Cs2CaCl4 (Pbam); r2SCAN+rVV10; calculated Eg (direct): 5.36 eV